DFT results

compound & symmetry & theory & result \\
\hline
Bi3PoCl7 & P3m1 & r2SCAN+rVV10 & E above hull 50 meV per atom; E_coh 2.78 eV/atom; crystallographic density D_x 4.96 g cm⁻³; SOC-corrected formation energy -0.930 eV/atom \\
MnPd5Sb & P4/mmm & r2SCAN meta-GGA & average atomic basin volume of manganese from Bader analysis 11.2 Å³; average atomic basin volume of palladium from Bader analysis 17.4 Å³; average atomic basin volume of antimony from Bader analysis 18.2 Å³ \\